First-principles data

When Be2CdHgTe4 (I-4, tetragonal) is calculated with GGA-PBEsol (remark: doubtful), the conduction-band effective mass is 0.15 mₑ.
We ran HSE06 on AcHgO6I (P312, trigonal) (biaxially strained by -3% in the (0001) plane) and found that its theoretical Eg^dir is 3.310 eV.